Calculated properties

| Formula | System | Theory | Remark | Electronic free energy relative to AbC AcB stacking with 3×10¹³ holes per cm² [meV per unit cell] | Electronic free energy relative to AbC AcB stacking with 1×10¹³ holes per cm² [meV per unit cell] | Electronic free energy relative to AbC AcB stacking with 0.3×10¹³ holes per cm² [meV per unit cell] | Electronic free energy relative to AbC AcB stacking with no carriers [meV per unit cell] | Electronic free energy relative to AbC AcB stacking with 0.3×10¹³ electrons per cm² [meV per unit cell] | Electronic free energy relative to AbC AcB stacking with 1×10¹³ electrons per cm² [meV per unit cell] |
|---|---|---|---|---|---|---|---|---|---|
| antiparallel SnS2 bilayer at the midpoint of the sliding path from AbC AcB to AbC BaC | notation starts at the bottom, capitals mark anions, charge added by symmetric dual gating, carriers thermalized at 300 K, structure kept fixed | LDA | not checked against measurements | 22.39 | 22.30 | 22.19 | 22.14 | 21.75 | 20.94 |
| antiparallel HfS2 bilayer at the midpoint of the sliding path from AbC AcB to AbC BaC | notation starts at the bottom, capitals mark anions, charge added by symmetric dual gating, carriers thermalized at 300 K, structure kept fixed | r2SCAN+rVV10 | not checked against measurements | 11.46 | 11.72 | 11.77 | 11.79 | 11.79 | 11.76 |
| antiparallel SnSe2 bilayer at the midpoint of the sliding path from AbC AcB to AbC BaC | notation starts at the bottom, capitals mark anions, charge added by symmetric dual gating, carriers thermalized at 300 K, structure kept fixed | rev-vdW-DF2 with spin-orbit coupling | not checked against measurements | 26.12 | 25.98 | 25.86 | 25.80 | 25.27 | 24.14 |